HISS predicts that V_O in a-In-Ga-Zn-O (In:Ga:Zn = 2:3:1) (174-atom sample no. 2, Fermi level at the conduction band minimum, against ½O2) (remark: a learned potential made the glass; not checked against measurements) has a formation energy at the most stable site (charge +2) of 2.65 eV and a formation energy at the most stable site (charge 0) of 2.50 eV.
rev-vdW-DF2 predicts that dissociation of adsorbed SiF₂CH₃ into adsorbed SiFCH₃ and an adsorbed F atom on Si-terminated MnP-type RhSi(011) (axes b < a < c) (remark: this method missed its lab check; the saddle has no imaginary mode on a rigid slab) has an activation barrier from the adsorbed reactant of 0.02 eV.
HSE06 on r2SCAN geometries predicts that an O atom (bonded to 2 In and 2 Zn; 3.96 Å from the defect) at interstitial H (charge +1; as a hydroxyl; nearest metals In at 2.6 Å, In at 2.6 Å, Ga at 2.8 Å, Zn at 3.1 Å and In at 3.1 Å) in amorphous InGaZnO4 of low density (5.53 g/cm³) (remark: such values missed their lab check; a learned potential made the glass; includes a lasting rearrangement of the glass) has a quadrupole coupling C_Q of ¹⁷O of 2.22 MHz.
LAK on r2SCAN geometries predicts that an O atom (bonded to 3 Ga at 1.86 to 1.93 Å) in amorphous mixed oxide of indium, gallium and zinc in the atomic proportions 1:3:2 (defect-free, quenched sample 4) (remark: such values missed their lab check; a learned potential made the glass) has a quadrupole coupling C_Q of ¹⁷O of 5.50 MHz.
r2SCAN-D4//ωB97X-D3(BJ) gives the gas-phase dissociation TiPhCl3 → TiCl3 + Ph (remark: not checked against measurements) a bond dissociation energy at 0 K of 2.71 eV.
harmonic transition-state theory on optB88-vdW//rev-vdW-DF2 predicts that BCl₃* → BCl₂* + Cl* on Mo(110) (remark: the same calculation in rev-vdW-DF2 missed its lab check on barriers) has a log10 of the forward rate constant in s⁻¹ (200 °C) of 12.4, a log10 of the forward rate constant in s⁻¹ (300 °C) of 12.5, a log10 of the forward rate constant in s⁻¹ (400 °C) of 12.6, a log10 of the backward rate constant in s⁻¹ (300 °C, per site at unit coverages) of 3.9 and a log10 of the reaction probability per collision from the gas (300 °C) of 0.0.
rev-vdW-DF2//r2SCAN+rVV10 gives the reaction CCTBA → Co2(CO)5(C6H10)* + CO* (CCTBA = dicobalt hexacarbonyl tert-butylacetylene) on Ru(0001) (clean surface) (1.01 nm² cell) (remark: r2SCAN+rVV10 missed its lab check on barriers; a lower path may exist) a transition-state energy (relative to the separated reactants) of -5.92 eV.
rev-vdW-DF2 predicts that an ordered monolayer of the thiol C11H24OS (R-SH → RS* + H*, R = 11-hydroxyundecyl, H* on a surface anion) on bare monoclinic HfO2(-111) (4.58 molecules per nm², 2 per cell) (remark: this kind of calculation missed its lab check; such tilts were far too large; protons moved, so the layer isn't quite the equation's product) has a mean tilt of the tails from the surface normal of 41 degrees.
rev-vdW-DF2 predicts that SiClI₂_ads → SiClI_ads + I_ads on silicon-terminated TaSi₂(101̄2) has a Si-I distance in the transition state (breaking bond) of 3.27 Å, a magnitude of the transition state's imaginary frequency (rigid slab) of 52 cm-1, a net Bader charge on the adsorbate in the transition state of -0.53 e and a zero-point correction to the forward barrier of -0.01 eV.
transition-state theory on r2SCAN-D4//PBE0-D3(BJ) predicts that the gas-phase reaction V(NEtMe)4 + H2O → V(NEtMe)3(OH) + HNEtMe (remark: not checked against measurements; the barrier from the reactants' complex may be much higher) has a log10 of the rate per molecule in s⁻¹ under 100 Pa of the co-reactant (200 °C) of 0.3, a log10 of the rate per molecule in s⁻¹ under 100 Pa of the co-reactant (300 °C) of 0.4 and a log10 of the rate per molecule in s⁻¹ under 100 Pa of the co-reactant (400 °C) of 0.6.
r2SCAN+rVV10//rev-vdW-DF2 predicts that the reaction CH2NH* → CHNH* + H* on Si-terminated CoSi2(111) (remark: the same calculation in rev-vdW-DF2 missed its lab check) has an activation barrier from the adsorbed reactant of 0.94 eV and an energy of the transition state relative to the gas-phase reactant of -0.96 eV.
CCSD(T)//ωB97X-D3(BJ) gives the reaction SiHFBr(g) → SiFBr(g) + H(g) (remark: not checked against measurements) a bond dissociation energy at 0 K of 1.88 eV.
PBE0-D3(BJ) on r2SCAN+rVV10 geometries predicts that the reaction Si-O + NH3 → Si-NH2 + H-O of one molecule with one Si-O bond in MgSiO₃ (amorphous) (at the bond with the lowest transition state found) (remark: barely checked against measurements; a learned potential made the glass; probably about 0.2 eV too low, to judge by coupled cluster on molecules; the search is unsure in glasses with a metal; the attacked bond doesn't fully break; a higher saddle may lie on the way; includes the molecule's move from another atom, where it may react more easily) has an activation barrier (from the molecule's lowest state beside the bond) of 1.43 eV.
B2GP-PLYP-D3(BJ)//ωB97X-D3(BJ) gives gaseous CuCp2 (name: bis(cyclopentadienyl)copper) (remark: not checked against measurements) a vertical ionization energy of 6.41 eV, an adiabatic ionization energy (the cation is rearranged) of 5.57 eV, a vertical electron affinity of 2.15 eV and an anion vertical detachment energy (the anion is rearranged) of 3.12 eV.
rev-vdW-DF2 gives Si in place of one Al atom 2.2 Å below the Al/Ir-terminated IrAl(110) surface a height of Si above the clean surface's top atoms of -2.22 Å, a displacement of Si from the lattice site of 0.03 Å, a distance from Si to the nearest Ir of 2.42 Å, a Bader charge of Si of 1.23 e and a largest displacement of a host atom of 0.07 Å.
RPBE on r2SCAN geometries gives Cu migration by the vacancy mechanism in W2C [P-31m] (on W's site, paired with a vacancy of W) (remark: not checked against measurements) a solute-vacancy binding energy (positive if they attract) of 0.10 eV.